First-principles data

H vacancy in C20H4F10O6 (P21/c) (site 4e at 0.15 0.67 0.42, in the growth that favours it most) was studied in r²SCAN+rVV10 with HSE06 band edges, where its formation energy (E_F = E_g/2) equals 0.70 eV.
Within r²SCAN, the (010) surface of Zn2PN3 (Cmc21) (ending in N over Zn2P) is found to have a depth of empty surface states below the conduction band minimum of 0.54 eV and an average surface stress (f_xx + f_yy)/2 (positive in tension) of -1.9 N/m.
The (103) surface of EuPd2P2 (europium palladium phosphide) (#139) (Pd-terminated, with P beneath) was studied in r²SCAN, where its Eu magnetic moment (topmost sites, within atomic spheres) equals 6.74 Bohr magnetons.
The (110) surface of Cu2HgGeTeSe3 (#8) (terminated by half a plane of Hg, with Te beneath and, on the other side, terminated by half a plane of Hg, with Se beneath) was studied in r²SCAN+rVV10, where its surface energy averaged over both terminations equals 0.50 J/m^2 and its mean tensile surface stress averaged over in-plane directions equals 0.1 N/m.
P on In's site next to Se on P's site in zinc-blende InP (F-43m) was studied in HSE, where its pairing energy (> 0 is attractive) for p-type limit, E_F = E_v equals -1.07 eV, its pairing energy (> 0 is attractive) for E_F = E_v + E_g/2 equals 0.10 eV, its pairing energy (> 0 is attractive) for n-type limit, E_F = E_c equals 0.82 eV and its pairing energy (> 0 is attractive) for neutral pair from neutral constituents equals 0.82 eV.
Within HSE, Co on Mg's site in Mg3ZnO4 (P-43m) is found to have a (+/0) level relative to the valence band maximum of 1.72 eV and a (+/0) level's depth below the conduction band minimum of 2.73 eV.
A S monovacancy in HfS2 (hafnium sulfide) (#194) was studied in r²SCAN+rVV10 with HSE06 band edges (remark: further charges may be stable), where its no. of unpaired electrons for defect charge +2 equals 0.00 and its no. of unpaired electrons for defect charge +1 equals 1.
CrTa2O6 (P42/mnm) was studied in r²SCAN, where its formation energy equals -2.85 eV atom⁻¹.
Within r²SCAN with HSE06 band edges, a Pt monovacancy in pyrite-type PtP2 (#205) (remark: further charges may be stable) is found to have a (2-/3-) level relative to the valence band maximum of 1.09 eV, a (2-/3-) level's depth below the conduction band minimum of 0.59 eV, a (3-/4-) level relative to the valence band maximum of 1.36 eV and a (3-/4-) level's depth below the conduction band minimum of 0.32 eV.
A Te-on-Ge antisite defect in Y4GeTe4 (#12) was studied in r²SCAN+rVV10 with HSE06 band edges (remark: further charges may be stable; Its formation energy is below zero at every Fermi level, so either the crystal takes up this defect in bulk, or a competing phase that would limit it isn't listed), where its (2+/+) level relative to the valence band maximum equals 0.14 eV, its (2+/+) level's depth below the conduction band minimum equals 0.03 eV, its (+/0) level relative to the valence band maximum equals 0.17 eV and its (+/0) level's depth below the conduction band minimum equals 0.01 eV.
Within HSE, a pair made of Sr on the Hf site and Lu on the Hf site in monoclinic HfO2 (remark: the host may rearrange around Lu_Hf–Sr_Hf(0); the host may rearrange around Sr_Hf(0)) is found to have a pairing energy (> 0 is attractive) for neutral pair from neutral constituents of 0.90 eV.
MnGaSn2S5 (Cmc21) was studied in r²SCAN+rVV10, where its monolayer ionization potential equals 5.84 eV, its electron affinity of an isolated layer equals 4.99 eV, its monolayer thickness between outermost atomic centers equals 13.26 Å, its layer-to-layer distance in the crystal equals 9.05 Å and its shortest interlayer contact distance d_min equals 3.16 Å.